Q: What does r2SCAN give for Hf₂Y₂N₃ in C2/m, No. 12?
A: The ρ_calc is 9.03 g/cm³, the E_compound − E_competing phases is 45 meV per atom, the cohesive energy is 6.72 eV per atom and the density of states at the Fermi level is 0.29 per eV per atom.